Simulation summary

We ran rMS-RPBEl on the (110) surface of USb in Fm-3m (8.6 Å film) and found that its electronic DOS in a window of about ±0.2 eV centered on the Fermi energy is 1.968 states/eV per atom, its spin polarization P close to the Fermi level is 80.41 % and its maximum site-projected spin moment is 2.741 μ_B.
We ran DFT-HSE06 on the tetragonal LaAu₂ZnAl (100) surface in #119 (8.4 Å slab) and found that its electronic DOS in a window of about ±0.2 eV centered on the Fermi energy is 0.535 states/eV per atom.